Computed values

formula & space group & system & functional & result \\
\hline
orthorhombic silver copper gallium telluride AgCu2GaTe4 & Amm2, #38 & - & r2SCAN+SOC & density of states within about 0.4 eV of the Fermi level 0.470 states/eV per atom \\
rhombohedral rubidium hafnium chloride Rb2HfCl6 & R-3, #148 & (0001) slab, film thickness 11.6 Å & PET-OMat-S (machine-learned potential) & surface energy 0.04 J/m² \\